According to RPBE on r2SCAN geometries, vacancy-mediated migration of Zr in AlTa2C (P63/mmc) (Zr substituting for Al together with an Al vacancy as the initial state, whose lowest-energy solute-vacancy complex places Zr on an Ta site) (remark: the same calculation in r2SCAN missed its lab check; diffusion in real samples may be far faster) has an activation energy of diffusion with equilibrium vacancies (against bulk Al) of 3.77 eV.
According to optB86b-vdW on r2SCAN geometries, vacancy-mediated migration of In in RuSi (Pm-3m) (at a Ru lattice site with a paired Ru vacancy, rich limits bounded by the pure elements or by spontaneously forming vacancies, no competing compounds included) (remark: the same calculation in r2SCAN missed its lab check; may not be converged with the cell's size; diffusion in real samples may be far faster) has an activation energy of diffusion with equilibrium vacancies (Ru-rich) of 4.19 eV and an activation energy of diffusion with equilibrium vacancies (Si-rich) of 3.59 eV.
At the optB86b-vdW on r2SCAN geometries level, Rh migration by the vacancy mechanism in Re (P63/mmc) (on Re's site, paired with a vacancy of Re) (remark: the same calculation in r2SCAN missed its lab check on differences between solutes) shows an activation energy of diffusion with equilibrium vacancies of 5.32 eV and an activation energy of diffusion at a fixed vacancy concentration of 1.98 eV.
At the optB86b-vdW on r2SCAN geometries level, vacancy-mediated migration of Mn in VN (P-6m2) (at a N lattice site with a paired N vacancy, rich limits bounded by the pure elements or by spontaneously forming vacancies, no competing compounds included) (remark: the same calculation in r2SCAN missed its lab check; a lower path may be missing; diffusion in real samples may be far faster) shows an activation energy of diffusion with equilibrium vacancies (V-rich) of 3.91 eV and an activation energy of diffusion with equilibrium vacancies (N-rich) of 6.64 eV.
At the RPBE on r2SCAN geometries level, Hf migration by the vacancy mechanism in ScAl (Pm-3m) (on Sc's site, paired with a vacancy of Sc, rich limits set by the pure elements or spontaneous vacancies, ignoring other compounds) (remark: the same calculation in r2SCAN missed its lab check; the whole cell distorts, so it may depend on the cell's size; diffusion in real samples may be far faster) shows an activation energy of diffusion with equilibrium vacancies (Sc-rich) of 2.47 eV and an activation energy of diffusion with equilibrium vacancies (Al-rich) of 1.60 eV.
According to optB86b-vdW on r2SCAN geometries, vacancy-mediated migration of Ir in Al2Au (Fm-3m) (at an Al lattice site with a paired Al vacancy, rich limits bounded by the pure elements or by spontaneously forming vacancies, no competing compounds included) (remark: the same calculation in r2SCAN missed its lab check; diffusion in real samples may be far faster) has an activation energy of diffusion with equilibrium vacancies (Au-rich) of 1.58 eV and an activation energy of diffusion with equilibrium vacancies (Al-rich) of 2.24 eV.
According to optB86b-vdW on r2SCAN geometries, vacancy-mediated migration of Be in AlOs (Pm-3m) (at an Os lattice site with a paired Os vacancy, rich limits bounded by the pure elements or by spontaneously forming vacancies, no competing compounds included) (remark: the same calculation in r2SCAN missed its lab check; an upper bound; diffusion in real samples may be far faster) has an activation energy of diffusion with equilibrium vacancies (Os-rich) of 3.83 eV and an activation energy of diffusion with equilibrium vacancies (Al-rich) of 3.09 eV.
According to PBEsol on r2SCAN geometries, vacancy-mediated migration of Pd in WC (P-6m2) (at a W lattice site with a paired W vacancy, rich limits bounded by the pure elements or by spontaneously forming vacancies, no competing compounds included) (remark: the same calculation in r2SCAN missed its lab check; diffusion in real samples may be far faster) has an activation energy of diffusion with equilibrium vacancies (W-rich) of 9.90 eV and an activation energy of diffusion with equilibrium vacancies (C-rich) of 9.40 eV.
At the r²SCAN level, vacancy-mediated migration of Rh in Os (P63/mmc) (Os-site substitutional–vacancy pair, vacancy also on the Os site) (remark: this method missed its lab check on differences between solutes) shows an activation energy of diffusion with equilibrium vacancies of 6.30 eV and an activation energy of diffusion at a fixed vacancy concentration of 3.02 eV.
At the PBEsol on r2SCAN geometries level, vacancy-mediated migration of Bi in TiSi (Pnma) (on the Si site, paired with a V_Si, axes b < c < a, rich limits from the pure elements or spontaneous vacancy formation, competing phases ignored) (remark: the same calculation in r2SCAN missed its lab check; an upper bound; diffusion in real samples may be far faster) shows an activation energy of diffusion with equilibrium vacancies (Ti-rich) of 3.83 eV and an activation energy of diffusion with equilibrium vacancies (Si-rich) of 5.54 eV.
At the optB86b-vdW on r2SCAN geometries level, vacancy-mediated migration of Cu in RhSi (Pnma) (substitutional on the Si site, paired with a Si vacancy, b < a < c setting, chemical potentials limited by the elemental phases or spontaneous vacancy formation, competing compounds neglected) (remark: the same calculation in r2SCAN missed its lab check; diffusion in real samples may be far faster) shows an activation energy of diffusion with equilibrium vacancies (Rh-rich) of 1.83 eV and an activation energy of diffusion with equilibrium vacancies (Si-rich) of 3.40 eV.
At the optB86b-vdW on r2SCAN geometries level, vacancy-mediated migration of Co in Mo3Si (Pm-3n) (at a Mo lattice site with a paired Mo vacancy, rich limits bounded by the pure elements or by spontaneously forming vacancies, no competing compounds included) (remark: the same calculation in r2SCAN missed its lab check; an upper bound; diffusion in real samples may be far faster) shows an activation energy of diffusion with equilibrium vacancies (Mo-rich) of 3.87 eV and an activation energy of diffusion with equilibrium vacancies (Si-rich) of 3.47 eV.